K2Li4BiAs in Pmm2 by PBEsol+D3(BJ) -> longitudinal wave speed cL in a polycrystal 3.393 km/s, speed of sound (shear waves, polycrystal) 2.019 km/s, Debye temperature (elastic) 232.0 K
SrCaAgBi in F-43m by PET-OMAD-S (machine-learned potential) -> longitudinal wave speed cL in a polycrystal 3.155 km/s, speed of sound (shear waves, polycrystal) 1.793 km/s, Debye temperature (elastic) 193.2 K
ZrV2C2 in Immm by PBEsol -> longitudinal wave speed cL in a polycrystal 8.153 km/s, speed of sound (shear waves, polycrystal) 4.912 km/s, Debye temperature (elastic) 705.4 K
ordered Zn0.75Cd0.25AsP in P1 by PBEsol -> longitudinal wave speed cL in a polycrystal 4.426 km/s, speed of sound (shear waves, polycrystal) 2.520 km/s, Debye temperature (elastic) 306.1 K
LaCu4In in F-43m by SevenNet-0 (machine-learned potential) -> longitudinal wave speed cL in a polycrystal 3.827 km/s, speed of sound (shear waves, polycrystal) 1.485 km/s, Debye temperature (elastic) 195.5 K
NiGaP in F-43m by MACE-MPA-0 (machine-learned potential) -> longitudinal wave speed cL in a polycrystal 4.578 km/s, speed of sound (shear waves, polycrystal) 1.918 km/s, Debye temperature (elastic) 266.0 K
Nb2Ru3Al in Cmmm by PBEsol -> longitudinal wave speed cL in a polycrystal 6.231 km/s, speed of sound (shear waves, polycrystal) 3.157 km/s, Debye temperature (elastic) 429.9 K
ordered Mg0.4Zn0.2Cd0.4S0.4Te0.6 in Cm by PBEsol -> longitudinal wave speed cL in a polycrystal 3.796 km/s, speed of sound (shear waves, polycrystal) 1.856 km/s, Debye temperature (elastic) 204.2 K